First-principles data

The recoil ejection of RuCl from the surface of clean Ru(0001) surface after addition of 4.0 Cl/nm² (kick along the outward normal to the group fragment of 1 Ru and 1 Cl as a whole with ligands that it shared with its neighbours, which has 9 Ru-Ru and 2 Cl-Ru bonds to the surface and whose Ru lies 1.95 Å below the highest atom, 0.76 nm² cell at 0 K, one trajectory after a recoil of 9.425 eV) was studied in r2SCAN molecular dynamics, where its greatest force pulling the fragment of 1 Ru and 1 Cl back equals 3.41 eV/Å, its rise of the fragment of 1 Ru and 1 Cl at the greatest force equals 0.54 Å, its angle of its flight from the normal (as the fragment of 1 Ru and 1 Cl comes clear) equals 4 degrees, its kinetic energy of its lateral motion (as the fragment of 1 Ru and 1 Cl comes clear) equals 0.00 eV, its kinetic energy of its rotation and vibration (as the fragment of 1 Ru and 1 Cl comes clear) equals 0.37 eV and its kinetic energy of the slab (as the fragment of 1 Ru and 1 Cl comes clear) equals 0.25 eV.